Calculated properties

formula  symmetry  system  functional  remark  result
hexagonal Mg-Zn-Sn compound MgZnSn  P6<sub>3</sub>/mmc  -  r2SCAN  -  density of states within about 0.2 eV of the Fermi energy 0.316 states/eV per atom
orthorhombic Sc<sub>5</sub>Sb<sub>4</sub>O  Immm  -  mBEEF  -  calculated band-gap energy 0.00 eV
RhNaCs2F6  Fm-3m  -  HSE06  -  mean atomic volume 17.0 Å³ per atom
trigonal ZrTaS<sub>2</sub>Te<sub>2</sub>  P3m1  -3.6% strain along the [1-100] axis, no transverse cell relaxation  r2SCAN+D3(BJ)  -  density of states within about 0.2 eV of the Fermi energy 0.534 states/eV per atom; strain energy 10.16 meV atom⁻¹; uniaxial stress (tension positive) -3.970 GPa
USr2P2O10  C2/m  -  revTPSS  doubtful: it includes the strain energy of another functional's geometry  ΔE<sub>f</sub> -2.81 eV per atom
ZrNiGe4  P4/mmm  -  PBEsol  -  mean atomic volume 17.4 Å³ per atom
tetragonal CsSrP (cesium strontium phosphide)  P4/nmm  -  HSE06  -  mean atomic volume 39.1 Å³ per atom
rhombohedral LiAlPb<sub>2</sub>O<sub>6</sub> (lithium aluminum lead oxide)  R3  -  r2SCAN  -  mean atomic volume 11.5 Å³ per atom